optPBE-vdW run on SrTe [P63/mmc], (10-10) surface, 11.9 Å film finished: ionisation energy = 5.30 eV
SCAN+rVV10 run on Ca2BiF [P4/nmm], (100) surface, 11.6 Å film finished: ionisation energy = 3.19 eV
LAK run on Pb3S2Se [P2_1/m], (010) surface, 8.4 Å film finished: ionisation energy = 4.76 eV
HSE06 run on Fr2NaAlCl6 [Fm-3m], (110) surface, 10.9 Å film finished: ionisation energy = 7.36 eV
HSE06 run on BaSn2O3 [Imma], (001) surface, 10.3 Å film finished: ionisation energy = 4.67 eV
SCAN+rVV10 run on Rb2H2Te [C2/c], (010) surface, 8.9 Å film finished: ionisation energy = 3.69 eV
rev-vdW-DF2 run on Na2PtS2 [Immm], (010) surface, 6.6 Å film finished: ionisation energy = 4.74 eV
r2SCAN run on Sr3Si2As4 [C2/c], (001) surface, 9.3 Å film finished: ionisation energy = 4.27 eV
PBEsol run on Sc2InN3 [C2/c], (010) surface, 14.4 Å film finished: ionisation energy = 4.22 eV
HSEsol run on RbGdTe4 [P4/nbm], (100) surface, 10.1 Å film finished: ionisation energy = 5.00 eV
PBEsol+D3(BJ) run on MgHg3Te4 [R3m], (11-20) surface, 11.5 Å film finished: ionisation energy = 5.04 eV
HSEsol+SOC run on ordered PbS0.2Te0.8 [C2/m], (010) surface, 9.0 Å film finished: ionisation energy = 4.92 eV